First-principles data

HfZr₂ [P6/mmm, No. 191] was studied in r2SCAN, where its calculated band gap equals 0.00 eV. In the lab, HfZr2 (phase not stated) shows a band gap of 0 eV (a metal, no gap).

Within rev-vdW-DF2, HfTaZn [Ima2, No. 46] is found to have a calculated band gap of 0.00 eV.